scalar-relativistic CCSD(T) predicts that an isolated Li⁰–Al⁰ atom pair (ΔE = E_pair − ΣE_atom, lowest electronic state identified) (remark: not checked against measurements) has a potential energy of interaction with the atoms 0.6 Å apart of 88.72 eV, a potential energy of interaction with the atoms 0.7 Å apart of 54.02 eV, a potential energy of interaction with the atoms 0.8 Å apart of 34.34 eV, a potential energy of interaction with the atoms 0.9 Å apart of 22.89 eV, a potential energy of interaction with the atoms 1 Å apart of 15.97 eV and a potential energy of interaction with the atoms 1.1 Å apart of 11.54 eV.
scalar-relativistic MP2 predicts that an isolated pair of neutral Zr and Xe atoms (lowest electronic state found, relative to the separate atoms) (remark: not checked against measurements) has a potential energy of interaction with the atoms 1.4 Å apart of 65.18 eV, a potential energy of interaction with the atoms 1.5 Å apart of 45.32 eV, a potential energy of interaction with the atoms 1.6 Å apart of 31.68 eV, a potential energy of interaction with the atoms 1.8 Å apart of 15.66 eV, a potential energy of interaction with the atoms 2 Å apart of 7.535 eV and a potential energy of interaction with the atoms 2.2 Å apart of 3.710 eV.
scalar-relativistic PBE0 gives an isolated Al⁰–Fe⁰ atom pair (ΔE = E_pair − ΣE_atom, lowest electronic state identified) (remark: not checked against measurements) a potential energy of interaction with the atoms 0.45 Å apart of 926.2 eV, a potential energy of interaction with the atoms 0.5 Å apart of 682.7 eV, a potential energy of interaction with the atoms 0.6 Å apart of 397.3 eV, a potential energy of interaction with the atoms 0.7 Å apart of 245.9 eV, a potential energy of interaction with the atoms 0.8 Å apart of 152.0 eV and a potential energy of interaction with the atoms 0.9 Å apart of 92.04 eV.
scalar-relativistic LDA predicts that an isolated Be⁰–Bi⁰ atom pair (ΔE = E_pair − ΣE_atom, lowest electronic state identified) (remark: not checked against measurements; lacks spin-orbit coupling, which matters here) has a potential energy of interaction with the atoms 0.8 Å apart of 126.9 eV, a potential energy of interaction with the atoms 0.9 Å apart of 80.35 eV, a potential energy of interaction with the atoms 1 Å apart of 52.13 eV, a potential energy of interaction with the atoms 1.1 Å apart of 34.41 eV, a potential energy of interaction with the atoms 1.2 Å apart of 22.91 eV and a potential energy of interaction with the atoms 1.3 Å apart of 15.23 eV.